compound & symmetry & system & theory & result \\
\hline
BiSn2Ag & Cmcm & - & DFT-PBEsol & θ_D from the mean sound velocity 126.0 K \\
MgScCu4 & F-43m & - & DFT-r2SCAN & E_f -0.2 eV atom⁻¹ \\
cubic Laves phase Rh2La & - & point defect Ni_Rh, 1 out of 16 & DFT-HSE06 & substitution energy 0.6 eV \\
KBH4 & P42/nmc & (001) surface, 16.3 Å film & DFT-HSE06 & calculated smallest direct gap 6.930 eV \\
Al12Cr & Im-3 & (001) facet, 3.7 Å thick film & rMS-RPBEl & density of states within about 0.2 eV of the Fermi energy 0.446 states/eV per atom; spin polarization near the Fermi level -25.59 %; highest spin magnetic moment among all atomic sites 3.447 μB \\
In2Hf6N & P-3m1 & (0001) facet, 10.2 Å thick film & HISS & density of states within about 0.2 eV of the Fermi energy 0.716 states/eV per atom \\
AlScYN3 & P3m1 & point defect v_Y^{0} (site 2 of 2), 48-site supercell & DFT-HSE06 & calculated largest E_g near the Fermi energy 1.224 eV; calculated energy separation between the highest filled and lowest empty states 0.000 eV \\
CdCu2SiS4 & I-42m & - & PET-MAD-S 1.6 (machine-learned potential) & E_f -0.7 eV atom⁻¹ \\